Formula & Symmetry & System & Method & Formation enthalpy [eV] \\
\hline
HfTiN & Cmmm & point defect N_i^{0}, 24-atom simulation cell, with respect to the elemental phases & PET-MAD-S 1.6 (machine-learned potential) & -3.15 \\